| crystal | symmetry | functional | volume per atom [Å³/atom] |
|---|---|---|---|
| WRu2Pt | Amm2 | PET-MAD-S 1.6 (machine-learned potential) | 14.5 |